transition-state theory on r2SCAN+rVV10 (no better than guessing on published processes) run on bare W(110) versus amorphous Si3N4 with 4.3 NH2 and 4.3 NH per nm², initial uptake of Mo(C6H6)2 after the inhibitor aniline (100 Pa; a full layer wherever it stays), p_precursor = 10 Pa (remark: this method missed its lab check on sticking probabilities; first steps on ideal surfaces, not a film's selectivity; one patch of a glass that a learned potential made; the limits are for a further step that takes 1 s or no time; the slab has a lower form; this approach missed its lab check on selectivity; uptake on Si3N4 may be too low; uptake on W(110) is rough) finished: lower bound on log10 of the ratio of uptake rates, W(110) to Si3N4, at 150 °C = 11.0, lower bound on log10 of the ratio of uptake rates, W(110) to Si3N4, at 250 °C = 9.0, lower bound on log10 of the ratio of uptake rates, W(110) to Si3N4, at 350 °C = 7.6, upper limit of log10 of the uptake rate on W(110) over that on Si3N4 at 150 °C = 14.7, upper limit of log10 of the uptake rate on W(110) over that on Si3N4 at 250 °C = 11.8, upper limit of log10 of the uptake rate on W(110) over that on Si3N4 at 350 °C = 9.9
rev-vdW-DF2//r2SCAN+rVV10 run on InF3(01-12), ligand transfer F* + BCl3 → Cl* + BFCl2, which hands Cl to a top In atom (originally bonded to 6 F; already with 1 Cl in place of as many F), 1.17 nm² cell (remark: r2SCAN+rVV10 missed its lab check on barriers) finished: intrinsic barrier from the adsorbed state = 0.96 eV, transition-state energy vs. reactants at infinite separation = 0.05 eV, reverse barrier from the adsorbed products = 1.90 eV, Ea,overall (largest rise from any state to a later one, incl. desorption) = 1.25 eV
r2SCAN ΔSCF on r2SCAN+rVV10 geometries run on OH-terminated amorphous Al2O3 (7.2 OH nm⁻²), C atom (bonded to O and 2 C; C-O 1.25 Å, C-C 1.39 to 1.54 Å) of intact adsorbed hexafluoroacetylacetone (enol), coverage 0.90 × 10¹⁴ cm⁻² (remark: not checked against measurements; one small patch, and a learned potential made the glass; the surface is metastable, as it has a lower form) finished: initial-state part of the C 1s shift (relative to C bonded to O and 2 C in gaseous Hhfac, 1.23, 1.43 and 1.54 Å from its heavy neighbours) = -0.07 eV
PBE0-D3(BJ) on r2SCAN+rVV10 geometries run on Si40C44H60 model of a-SiC:H at 42 at% H, reaction Si-C + HF → Si-F + H-C of one molecule with one Si-C bond, one scissile bond of 1.9 Å picked for a low-energy TS, attacked Si centre bearing 4 C, departing C bearing 4 Si at 84°, 104° and 136° to the scissile bond (remark: barely checked against measurements; the glass is a bond-switching model; probably about 0.2 eV too low, to judge by coupled cluster on molecules) finished: transition-state energy relative to the gas-phase molecule and pristine glass = 0.72 eV, reaction barrier measured from the molecule's most stable state beside the bond = 1.09 eV
RPBE ΔSCF on r2SCAN+rVV10 geometries run on pristine copper (111) substrate, surface Cu atom (bonded to H and 9 Cu, and to Al of the adsorbate; 0.1 Å above the adsorbate-free surface's top heavy atom; one of 2 alike) beside reacted AlH3(NMe3) (split into C3H11AlN (on Cu) and H (on Cu)), coverage 1.14 × 10¹⁴ cm⁻² (remark: its lab check passed, but had no case like this; other products may be lower) finished: EB(Cu 2p3/2) (EF = 0, calibrated to one experimental line) = 933.12 eV, ΔBE(Cu 2p3/2) vs. the substrate peak = 0.31 eV
rev-vdW-DF2 run on cyclo[C(CHC)CCCHCHCH]* + O* → cyclo[C(CC)CCCHCHCH]* + OH* on Mo(321) (remark: this method missed its lab check) finished: activation energy Ea (reference: reactants adsorbed separately) = 1.82 eV
ωB97M-V/SMD//B3LYP-D4 run on first transition state for hydrolysis of the Si-O bond of the SiO2 cluster model Si(OH)3-OSiH3 in aqueous solution, 3 further explicit waters, in pure water, associative path; at this point: Si-O forms finished: Si-O Wiberg bond order (bond to the leaving group) = 0.65, charge of the central Si in Knizia's intrinsic atomic orbital scheme = 1.90 e, IAO partial charge of the leaving oxygen atom = -1.03 e, Si-O Wiberg bond order (forming bond) = 0.23
PBEsol on r2SCAN+rVV10 geometries run on Si on the Zr sublattice at the 180° domain boundary on (100) in polar orthorhombic ZrO2 (Pca2_1, No. 29), defect of charge 0 at (0, 0, 0) in paraelectric parent coordinates, one per 51 Å² of wall, tetragonal pattern unreversed, polar layers unshifted, oxygen staying within its cation tetrahedron as the wall advances (remark: not checked against measurements; depends on the cell's width) finished: intrinsic domain-wall motion barrier (no defect) for the same wall area = 0.198 eV
PBE0-D3(BJ)//ωB97X-D3(BJ) run on dipolar dissociation (DD) of an isolated (CF3)2CHOH molecule by electron impact to give OH⁻ and isomerized CF3CHCF3⁺, parent molecule: hexafluoroisopropanol (remark: not checked against measurements) finished: 0 K thermochemical threshold energy = 11.68 eV
HSE06 on r2SCAN geometries run on amorphous InGaZnO_x (In/Ga/Zn molar ratio 3/1/1), O atom (bonded to 2 In and 2 Zn; 2.50 Å from the defect) at interstitial H (charge -1; as H on metal; nearest metals Zn at 1.6 Å, Zn at 1.7 Å, In at 2.6 Å, In at 2.7 Å and In at 3.5 Å) (remark: such values missed their lab check; a learned potential made the glass; usually not the lowest form at this charge; includes a lasting rearrangement of the glass) finished: ¹⁷O quadrupole coupling C_Q (eQV_zz/h) = 2.57 MHz
LAK on r2SCAN geometries run on a-InGaZnO4 obtained at a quenching rate of 270 K ps⁻¹, In atom (bonded to 5 O; to 6 O without the defect; 3.95 Å from the defect) at an O vacancy holding two H (charge +2; as one H on metal and a hydroxyl; the missing O was bonded to 1 In, 1 Ga and 2 Zn; nearest metals Ga at 1.8 Å, Zn at 2.1 Å, In at 2.3 Å, Zn at 2.5 Å and Zn at 3.3 Å) (remark: such values missed their lab check, which had only other elements; a learned potential made the glass) finished: ¹¹⁵In quadrupolar coupling constant C_Q = -313 MHz
optB88-vdW//r2SCAN+rVV10 run on amorphous MoO3 with 4.1 OH/nm² (model of the native oxide on Mo), reaction C4H9S* → C4H8 + SH* at a full inhibitor layer of butanethiol (bound by BuSH + OH* → C4H9S* + H2O; 4.1 per nm²), 1.46 nm² supercell (remark: r2SCAN+rVV10 missed its lab check on layers' densities and losses; its electronic state is in doubt; may be too low, as electrons probably enter the slab's coarsely sampled conduction band; one patch of a glass that a learned potential made) finished: reaction barrier = 2.09 eV